* amorphous InGaZnO4 of low density (5.53 g/cm³), O atom (bonded to 1 In and 2 Ga; 3.89 Å from the defect) at an O vacancy holding one H (charge +1; as H on metal; the missing O was bonded to 3 In and 1 Zn; nearest metals In at 1.8 Å, In at 2.5 Å, In at 2.8 Å, In at 2.9 Å and Zn at 3.0 Å): DFT (r2SCAN) (remark: not checked against measurements; a learned potential made the glass; without the cell's charged background, about 0.2 eV higher per unit of positive charge; with the core hole its sign may differ) initial-state O 1s core-level binding energy shift relative to the O average in the defect-free film 0.72 eV, initial-state O 1s core-level shift (CLS) from the same atom's binding energy in the pristine structure -0.03 eV